[r2SCAN with spin–orbit coupling] MnRh2Zn in P4/mmm, No. 123: Mn orbital moment for magnetization along [1 −1 0] = 0.020 μ_B, Rh orbital moment for magnetization along [1 −1 0] = -0.001 μ_B, Mn orbital magnetic moment (spin quantization axis along c) = 0.024 μ_B, Rh orbital magnetic moment (spin quantization axis along c) = 0.005 μ_B
[r2SCAN with spin–orbit coupling] Cs2LiVCl6 in P-3m1: orbital moment μ_L of V for spins parallel to [0.01 −0.16 1] = -0.034 μ_B, orbital moment μ_L of V for spins parallel to [1 0.97 0.09] = -0.033 μ_B
[r2SCAN with spin–orbit coupling] TaMnNiPt in Pmmm, No. 47: m_L(Mn) with spins along the a direction = -0.001 μ_B, m_L(Ni) with spins along the a direction = -0.010 μ_B, m_L(Pt) with spins along the a direction = 0.018 μ_B, Mn orbital moment for magnetization along the b axis = 0.013 μ_B
[r2SCAN with spin–orbit coupling] Rh2MnIn in P4/mmm, No. 123: Rh orbital magnetic moment (spin quantization axis along c) = 0.000 μ_B, Mn orbital magnetic moment (spin quantization axis along c) = 0.018 μ_B, m_L(Rh) with spins along the a direction = 0.006 μ_B, m_L(Mn) with spins along the a direction = 0.018 μ_B